Calculations on bis(tert-butylimido)bis(dimethylamido)molybdenum adsorbed on a full inhibitor layer of acetic acid (bound by AcOH → C2H3O2* + ½ H2; 7.4 per nm²) on pristine W(110) (1.48 nm² surface unit cell) with transition-state theory on r²SCAN+rVV10 (remark: not checked against measurements; with estimated vibrations) yield a log10[k_des,mol (s⁻¹)] at 150 °C of 12.8.

Calculations on (1-ethyl-1,4-cyclohexadiene)(ethylbenzene)ruthenium adsorbed on a full inhibitor layer of (dimethylamino)trimethylsilane (bound by SiMe3(NMe2) + H* → SiC3H9* + C2H7N; 2.8 per nm²) on amorphous SiO2 with 4.1 OH per nm² (1.45 nm² cell) with transition-state theory on optB88-vdW//r²SCAN+rVV10 (remark: not checked against measurements; crowded by its periodic images; one patch of a glass that a learned potential made; the slab has a lower form; with estimated vibrations) yield a log10[k_des,mol (s⁻¹)] at 150 °C of 9.5, a log10[k_des,mol (s⁻¹)] at 250 °C of 11.4 and a log10[k_des,mol (s⁻¹)] at 350 °C of 12.6.

Calculations on bis(ethylcyclopentadienyl)ruthenium adsorbed on a full inhibitor layer of benzenethiol (bound by PhSH → C6H5S* + ½ H2; 5.4 per nm²), less one molecule per cell, on pristine Cu(111) (1.48 nm² surface unit cell) with transition-state theory on optB88-vdW//r²SCAN+rVV10 (remark: not checked against measurements; with estimated vibrations) yield a log10[k_des,mol (s⁻¹)] at 150 °C of 10.7, a log10[k_des,mol (s⁻¹)] at 250 °C of 12.1 and a log10[k_des,mol (s⁻¹)] at 350 °C of 13.1.

Calculations on MoO2Cl2 adsorbed on a full inhibitor layer of butyl(dimethylamino)dimethylsilane (bound by SiMe2(nBu)(NMe2) + H* → SiC6H15* + C2H7N; 2.7 per nm²) on amorphous Al₂O₃ with 7.2×10¹⁴ OH/cm² (1.11 nm² surface unit cell) with transition-state theory on HSE06-D3(BJ)//r²SCAN+rVV10 (remark: not checked against measurements; one patch of a glass that a learned potential made; the slab has a lower form; with estimated vibrations) yield a log10[k_des,mol (s⁻¹)] at 250 °C of 12.5.

Calculations on Mo(CO)6 adsorbed on a full inhibitor layer of bis(dimethylamino)dimethylsilane (bound by SiMe2(NMe2)2 → SiC6H17N2* + ½ H2; 2.0 per nm²), less one molecule per cell, on bare Mo(110) (1.54 nm² cell) with transition-state theory on r²SCAN+rVV10 (remark: not checked against measurements; with estimated vibrations) yield a log10[k_des,mol (s⁻¹)] at 150 °C of 11.8.

With transition-state theory on rev-vdW-DF2//r²SCAN+rVV10, we obtain for H2 adsorbed on a full inhibitor layer of methanesulfonic acid (bound by MeSO3H + NH2* → CH3SO3* + NH3; 3.4 per nm²) on amorphous Si₃N₄, surface groups: 4.3 NH₂/nm² + 4.3 NH/nm² (1.16 nm² surface unit cell) (remark: r2SCAN+rVV10 missed its lab check on layers' densities and losses; one patch of a glass that a learned potential made; the slab has a lower form) a log10[k_des,mol (s⁻¹)] at 150 °C of 12.9, a log10[k_des,mol (s⁻¹)] at 250 °C of 12.8, a log10[k_des,mol (s⁻¹)] at 350 °C of 12.8 and a log10[k_des,mol (s⁻¹)] at 450 °C of 12.7.

With transition-state theory on r²SCAN+rVV10, we obtain for (cyclopentadienyl)tris(dimethylamido)hafnium adsorbed on a full inhibitor layer of butanethiol (bound by BuSH → C4H9S* + ½ H2; 5.7 per nm²) on pristine Ru(0001) (1.57 nm² surface unit cell) (remark: not checked against measurements; with estimated vibrations) a log10[k_des,mol (s⁻¹)] at 150 °C of 12.1.

With transition-state theory on r²SCAN+rVV10, we obtain for acetic acid adsorbed on Si(100)-(2×1) with H-Si-Si-H surface dimers (one H per dimer atom) (1.18 nm² surface unit cell) (remark: not checked against measurements) a log10[k_des,mol (s⁻¹)] at 150 °C of 12.8.

With transition-state theory on optB88-vdW//r²SCAN+rVV10, we obtain for (1-ethyl-1,4-cyclohexadiene)(ethylbenzene)ruthenium adsorbed on a full inhibitor layer of acetylacetone (enol) (bound by Hacac → C5H7O2* + ½ H2; 3.4 per nm²) on bare TiN(100) (1.78 nm² cell) (remark: not checked against measurements; with estimated vibrations) a log10[k_des,mol (s⁻¹)] at 150 °C of 9.8, a log10[k_des,mol (s⁻¹)] at 250 °C of 11.6 and a log10[k_des,mol (s⁻¹)] at 350 °C of 12.8.